DFT results

Within rev-vdW-DF2, the reaction COOH* → CO2* + H* on Ru/Si-terminated CsCl-type RuSi(110) is found to have an O-H bond length in the transition state (breaking bond) of 1.43 Å, an abs(ν_imag) at the TS, rigid slab of 1278 cm⁻¹, a net adsorbate charge at the transition state from Bader analysis of -0.89 e and a ZPE difference between transition state and initial state of -0.22 eV.
Within ωB97M-V//ωB97X-D3(BJ), gaseous NiH(dmap) (name: (1-dimethylamino-2-propoxo)hydridonickel) is found to have a GS spin multiplicity of 3.
Dicarbonyl(methylcyclopentadienyl)(nitrosyl)molybdenum adsorbed on a-Si3N4 with 4.3 NH2/nm² and 4.3 NH/nm² (surface cell area 1.16 nm²) was studied in ωB97M-V//r2SCAN+rVV10 (remark: not checked against measurements; one patch of a glass that a learned potential made; the slab has a lower form), where its molecular E_ads, negative for exothermic adsorption equals -0.97 eV.
H interstitial in amorphous In-Ga-O (In:Ga = 1:2) (sample #8 (180 atoms), Fermi level at the CBM, relative to ½H2) was studied in DFT-HSE06 (remark: a learned potential made the glass; not checked against measurements), where its E_form (q = +1, most stable site) equals -1.04 eV and its formation energy E_f at the most favorable site for charge -1, with the -1 state restricted to the hydride equals 0.77 eV.
the aqueous cleavage of the Si-O bond of Si(CH3)3-OSi(CH3)2(OSi(CH3)3) by acid hydrolysis with H3O⁺ (3 additional explicit water molecules, 1 M etchant, direct pathway without adduct formation) was studied in LC-ωPBE-D3(BJ)/SMD//B3LYP-D4 (remark: this method missed its lab check; the change with temperature is unreliable; probably too high, as the hydronium must stay beside the bond), where its lg(k/s⁻¹) per bond from Eyring theory at 80 °C and c(etchant) = 1 mol/L equals -1.6 and its lg(k/s⁻¹) per bond from Eyring theory at 160 °C and c(etchant) = 1 mol/L equals -0.4.
Within DFT-r2SCAN, C on N's site in BN (space group F-43m) (charge -1, atom: N with 4 B at 1.54 to 1.59 Å, 2.6 Å from the defect) is found to have a net Bader charge on N in the ground state of -2.20 e and a change in N Bader charge relative to the perfect crystal of -0.01 e.
an O vacancy near the interface of Al2O3 on GaN(0001) (0.8 Å into the amorphous Al2O3 from interface 1, the Ga face, (0001), of GaN against Al2O3, at a site bonded to 2 Al + 1 Ga, Fermi level at the VBM of GaN, against O2 molecules) was studied in HISS (remark: one site in one model; not checked against measurements), where its formation energy (q = +1) equals 3.33 eV and its formation energy (q = 0) equals 5.62 eV.
Within B3LYP-D4/C-PCM, Si–H bond cleavage in SiH2(SiH3)-H (Si cluster model) by H2O in aqueous solution (direct mechanism in pure water, no adduct, 3 extra explicit H2O) (remark: this method missed its lab check) is found to have a G(top) − G(bottom) at 25 °C for the two points that set the ωB97M-V barrier of 144.1 kJ mol⁻¹.
Within HSE06 on r2SCAN geometries, an O atom (bonded to 2 In and 1 Ga; 3.06 Å from the defect) at an O vacancy holding one H (charge -1; as H on metal; the missing O was bonded to 2 In and 1 Ga; nearest metals Ga at 1.8 Å, In at 2.2 Å, In at 2.2 Å, Ga at 3.4 Å and In at 3.5 Å) in amorphous In-Ga-Zn-O (In:Ga:Zn = 2:3:1) (remark: such values missed their lab check; a learned potential made the glass; it may ionize in a larger cell; metals trap two of the electrons, and in HSE06 such forms are almost never as stable as charge +1; includes a lasting rearrangement of the glass) is found to have a ¹⁷O quadrupolar coupling constant C_Q of 4.30 MHz.
The reaction O-AlMe2* + OH → O-AlMe(CH2)* + H2O (hydrogen abstraction by a radical; following O-H* + AlMe3 → O-AlMe2* + CH4; the grafted Al is bonded to one O and one OH of the surface) on SiO2(101) (α-cristobalite, 4.9 single silanols/nm²) (cell area 1.63 nm²) was studied in r2SCAN+rVV10, where its ZPE correction to the reaction energy from separated reactants to separated products equals -0.01 eV.
O_i in a melt-quenched a-InGaZnO4 model, dT/dt = -270 K/ps during the quench (q = -1, O bound to Zn (2.01 Å), In (2.12 Å) and In (2.31 Å)) was studied in DFT-r2SCAN (remark: a learned potential made the glass; a lower form of another sort isn't counted), where its Bader charge on that O atom equals -0.92 e.
Within r2SCAN+rVV10, one Li atom on free-standing graphene with a four-atom hole (one C and its three neighbours) (remark: this method missed its lab check) is found to have an Eb at the lowest-energy site, relative to the free atom (positive = bound) of 2.90 eV, a saddle-point energy for passing through, measured from the free-atom limit of -2.81 eV, a ΔE at the most stable site vs. bulk Li of -1.28 eV, an energy of the penetration transition state referenced to bulk Li of -1.19 eV, a lowest-energy-site energy with respect to an adatom on the pristine monolayer of -1.51 eV and an energy of the penetration transition state referenced to the adatom on the pristine sheet of -1.43 eV.
Within rev-vdW-DF2, the reaction BHOH* → BH* + OH* on Mo(321) (remark: not checked against measurements) is found to have a reaction energy with each species adsorbed separately of -0.59 eV.
An In atom (with a share of the trapped electrons; neighbours O at 2.11, 2.18, 2.35, 2.42 and 2.43 Å; nearest metal Ga at 2.90 Å; 1.76 Å from the defect) at an O vacancy (charge 0; the missing O was bonded to 2 In and 1 Ga; nearest metals Ga at 1.6 Å, In at 1.8 Å, In at 1.9 Å, In at 3.1 Å and Ga at 3.3 Å) in amorphous In-Ga-Zn-O (In:Ga:Zn = 4:2:3) was studied in DFT-r2SCAN (remark: not checked against measurements; a learned potential made the glass; with the core hole its sign may differ), where its initial-state ΔBE(In 1s) vs. the In mean in the defect-free film equals 0.47 eV and its initial-state chemical shift of the In 1s XPS binding energy from the same atom's defect-free value equals 0.41 eV.
Within RPBE, a Ru-vacancy complex (v_Al–Ru_Al) in fcc aluminium (most stable configuration on the diffusion path) (remark: a rival form or path lies close; the same calculation in PBEsol missed its lab check) is found to have a relaxation volume of -15.3 Å3.
Within DLPNO-CCSD(T)/CBS//B3LYP-D4 plus ωB97M-V/SMD solvation with no outer waters and a literature proton hydration energy, the aqueous equilibrium [Pt(OH)3(H2O)]⁻ ⇌ [Pt(OH)4]²⁻ + H⁺ (remark: the same calculation in ωB97M-V/SMD missed its lab check; the method's mean absolute error on like measurements is 4.4 log units) is found to have a pKa (25 °C) of 13.0.
The reaction O-H* + Ru(tmm)(CO)3 → O-Ru(CO)3(tmm·H)* (Ru(tmm)(CO)3 = tricarbonyl(trimethylenemethane)ruthenium) at a full inhibitor layer of bis(dimethylamino)dimethylsilane (bound by SiMe2(NMe2)2 + H* → SiC4H12N* + C2H7N; 1.9 per nm²), less one molecule per cell, on OH-terminated disordered RuO2 layer on Ru(0001) at 3.8 OH/nm², modelling native ruthenium oxide (supercell area 1.57 nm², p_gas = 10 Pa) was studied in transition-state theory on optB88-vdW//r2SCAN+rVV10 (remark: not checked against measurements; from a constrained structure, not a true saddle; its electronic state is in doubt; one patch of a glass that a learned potential made; the true top may be higher; with estimated vibrations), where its Arrhenius Ea of the reaction from the adsorbed state at 250 °C equals 0.82 eV, its log10 of the rate constant from the adsorbed state in s⁻¹ at 250 °C equals 4.5 and its base-10 logarithm of the per-site forward rate in s⁻¹ at 250 °C, assuming no reverse reaction equals -0.3.
CO2 adsorbed on Rh(211) was studied in RPBE//rev-vdW-DF2 (remark: the same calculation in rev-vdW-DF2 missed its lab check), where its adsorption energy, with more negative values meaning stronger binding equals 0.37 eV and its formation energy relative to H2O(g), CH4(g) and H2(g) equals 2.39 eV.
Within r2SCAN on HSE06 geometries, a vacancy–Cl defect pair (v_O–Cl_O) in alpha-aluminum(III) oxide (space group R-3c) (charge 0, spin 1/2, about C1 symmetry, nucleus: O with 4 Al at 1.82 to 2.04 Å, 3.31 Å from the atom with the most spin) (remark: in a test radical the isotropic part was over 25% off the all-electron value) is found to have an isotropic ¹⁷O HFCC of -50.8 MHz and a uniaxial hyperfine constant b of the oxygen-17 nucleus (A∥ = a + 2b) of -5.18 MHz.
Within DFT-HSE06, Ce-doped polar orthorhombic Hf0.5Zr0.5O2 (Pca2₁) with Ce on 25% of cation sites (zero stress, single Hf12Zr12Ce8O64 SQS, single domain, axis 1 ∥ long axis, axis 3 ∥ P (fluorite reference)) (remark: not checked against measurements; the polar phase is strongly distorted) is found to have a piezoelectric tensor component d31 of -2.5 pm/V, a piezoelectric tensor component d32 of -1.7 pm/V, a piezoelectric tensor component d15 of -2.8 pm/V and a piezoelectric tensor component d24 of 8.2 pm/V.
Within HSE06 on r2SCAN geometries, an In atom (bonded to 5 O at 2.04 to 2.29 Å) in amorphous In-Ga-Zn oxide (In:Ga:Zn = 3:1:2) (defect-free, quenched sample 2) (remark: such values missed their lab check, which had only other elements; a learned potential made the glass) is found to have a C_Q (e²qQ/h) of ¹¹⁵In of 223 MHz.
Within rev-vdW-DF2, Al(CH3)2 on Cu(111) is found to have a net charge of the adsorbed species by Bader analysis of 0.52 e, a ΔΦ (after minus before adsorption) at one adsorbate per 0.9 nm² of -0.22 eV and an ω_max of the adsorbate (harmonic) of 3003 cm⁻¹.
the gas-phase addition reaction of MoOF4 with HCl giving Mo(OH)ClF4 was studied in ωB97M-V//ωB97X-D3(BJ), where its Eckart tunneling correction factor for the highest transition state at 100 °C equals 3.4, its Eckart tunneling correction factor for the highest transition state at 200 °C equals 2.1, its Eckart tunneling correction factor for the highest transition state at 300 °C equals 1.6 and its Eckart tunneling correction factor for the highest transition state at 400 °C equals 1.4.
Within DFT-r2SCAN, one Si atom replacing Hf in the W(001)/o-Hf0.5Zr0.5O2/W(001) structure (1.0 Å from the electrode's outermost atomic layer at interface 1, bonded to 6 O, 7.5×10¹³ cm⁻²) (remark: one site in one model; the defect moves or rebonds away from this site) is found to have an electron transfer to the electrode from the defect (QTAIM/Bader), number of electrons of -2.00, a shortest bond length of the Si atom, to W of 2.48 Å and a silicon Bader charge of -0.73 e.